First-principles data

* 3C-SiC [#216], vacancy on the C sublattice paired with substitutional N on the C site, 3C polytype, charge 0, spin 1/2, about Cs symmetry, nucleus: Si with 3 C at 1.87 to 1.92 Å and 1 Si at 2.64 Å, with the most spin, mean of 2 alike: r2SCAN on HSE06 geometries ∫(ρ↑ − ρ↓) dV over the atom's Voronoi cell 0.220 electrons
* diamond cubic Si [#227], F at an interstitial site paired with a Sn substitutional, charge 0, spin 1/2, about Cs symmetry, nucleus: Si with 4 Si at 2.33 to 2.36 Å, 5.44 Å from the atom with the most spin: HSE (remark: this charge is never the stable one; probably depends on the cell's size) ∫(ρ↑ − ρ↓) dV over the atom's Voronoi cell 0.017 electrons, spin-up minus spin-down s occupation in the atom's PAW sphere 0.004 electrons, Np↑ − Np↓ in the atom's PAW sphere 0.005 electrons
* β-Si3N4 [P63/m], C on Si's site next to interstitial O, charge -1, spin 1/2, about C1 symmetry, nucleus: C with 1 O at 1.22 Å and 2 N at 1.42 to 1.43 Å, part of the defect, 3.2 Å from the atom with the most spin: r2SCAN on HSE06 geometries (remark: this charge is never the stable one) ∫(ρ↑ − ρ↓) dV over the atom's Voronoi cell -0.001 electrons
* Si2N2O [Cmc21], Ge on Si's site, charge -1, spin 1/2, about C1 symmetry, nucleus: Si with 1 O at 1.63 Å and 3 N at 1.69 to 1.74 Å, 3.1 Å from the atom with the most spin: DD-PBE0 on HSE06 geometries (remark: this charge is never the stable one) ∫(ρ↑ − ρ↓) dV over the atom's Voronoi cell 0.007 electrons